At the LAK level, Ga5AlSb6 [C222] shows a calculated band gap of 0.85 eV.
According to LDA, NbPtCu4 [F-43m] (+1.6% biaxial strain in the (110) plane) has a density of states within about 0.2 eV of the Fermi level of 0.590 states/eV per atom, an energy relative to the unstrained cell of 7.086 meV/atom and a mean in-plane stress, positive in tension of 5.626 GPa.
According to r2SCAN, CuHg2GaSe2S2 [P1] has a mean distance from S to its 4 nearest neighbours of 2.437 Å.
According to rVV10, TaMo2S5Se [P3m1] has a lowest optical phonon at the zone centre (negative if imaginary) of 21.14 cm⁻¹.
At the MACE-MPA-0 (machine-learned potential) level, Hf2NbRh6Zn3 [Immm] (uniaxial [010] strain of -1.5%) shows an energy relative to the unstrained cell of 0.428 meV/atom and a uniaxial stress, positive in tension of -0.674 GPa.
According to MACE-MPA-0 (machine-learned potential), GdIr3Pt2 [P6/mmm] has a shear modulus (Hill average) of 84.74 GPa, a Young's modulus (Hill average) of 224.6 GPa, an elastic constant C11 of 306.4 GPa, an elastic constant C12 of 158.9 GPa, an elastic constant C13 of 148.1 GPa and an elastic constant C33 of 417.8 GPa.
At the HSE06 level, scandium aluminate [R-3] (lattice parameters set to GaAlO3 values) shows a calculated band gap of 6.67 eV.
According to HSE06, Cs2MoF5 [P4/mmm] (+1.5% equibiaxial strain in (001), other strain components zero) (remark: not the ground state) has a calculated band gap of 3.34 eV.